| Formula | Space group | System | Method | Remark | Density of states N(E) averaged over approximately EF ± 0.4 eV [states/eV per atom] |
|---|---|---|---|---|---|
| TiSi | Cmmm | neutral Si vacancy, 32-atom cell | r2SCAN | - | 0.603 |
| HfReS2Se2 | P-6m2 | - | PBE+D3(BJ) | - | 0.419 |
| PdNi3Si4 | Pm | neutral silicon antisite on the nickel site (site 3 of 3), 32-atom cell | LDA | - | 0.326 |
| IrRu3Se8 | R-3 | - | LDA | doubtful | 0.262 |